First-principles data

* W(C2H4)F5(a) → WF5(a) + C2H4(a) on the tungsten (110) surface: r²SCAN+rVV10//rev-vdW-DF2 (remark: this method puts whole depositions too far uphill; a bond is so stretched that an adsorbate may be little more than its pieces) reaction energy (each species adsorbed separately) -1.22 eV